At the r2SCAN level, an O atom (bonded to 4 Zn; 3.67 Å from the defect) at an O vacancy holding one H (charge +1; as H on metal; the missing O was bonded to 1 Ga and 3 Zn; nearest metals Zn at 1.8 Å, Zn at 1.9 Å, Zn at 2.3 Å, Ga at 2.8 Å and Zn at 3.3 Å) in amorphous oxide with a metal composition of In:Ga:Zn = 1:3:6 (remark: not checked against measurements; a learned potential made the glass; without the cell's charged background, about 0.2 eV higher per unit of positive charge; with the core hole its sign may differ) shows an O 1s BE shift (initial state only) vs. mean O BE of the defect-free film of -0.15 eV and an initial-state O 1s core-level binding energy shift relative to the same atom in the defect-free structure of 0.06 eV.
According to r2SCAN with HSE06 band edges, a Zn atom occupying a Ce lattice site in ceria (CeO2) (best-case growth conditions for incorporation, μ_Zn = -2.18 eV and μ_Ce = -8.97 eV with the elemental standard states as zero) (remark: not checked against measurements) has a defect formation energy ΔHD,q (q = +4, EF = EV) of -0.10 eV, a defect formation energy ΔHD,q (q = +3, EF = EV) of 0.67 eV, a defect formation energy ΔHD,q (q = +2, EF = EV) of 1.64 eV, a defect formation energy ΔHD,q (q = +1, EF = EV) of 2.62 eV, a defect formation energy ΔHD,q (q = 0, EF = EV) of 3.84 eV and a defect formation energy ΔHD,q (q = -1, EF = EV) of 5.94 eV.
At the r2SCAN+rVV10//rev-vdW-DF2 level, MoO2Br2* dissociation into MoO2Br* and Br* on the Si-terminated (112) surface of tetragonal MoSi2 with 12.1 preadsorbed O atoms per nm² (surface cell area 1.24 nm²) (remark: the same calculation in rev-vdW-DF2 missed its lab check on clean surfaces' barriers; the layer has a lower arrangement that the search missed; the surface itself rearranges; the layer rearranges into a higher form than its reference, and a lower one may exist; may include a further rebuilding of the surface; it binds differently on the clean surface) shows a ΔΔE_TS (covered − clean, each vs. gas phase) of 3.18 eV.
According to harmonic transition-state theory on rev-vdW-DF2, Al(CH3)3F* dissociation to Al(CH3)3* + F* at the (321) surface of molybdenum (remark: this method missed its lab check on barriers; a bond is so stretched that an adsorbate may be little more than its pieces; only an estimate, as no saddle converged) has a 200 °C forward rate constant, log10(k/s⁻¹) of 9.1, a 300 °C forward rate constant, log10(k/s⁻¹) of 9.9 and a 400 °C forward rate constant, log10(k/s⁻¹) of 10.4.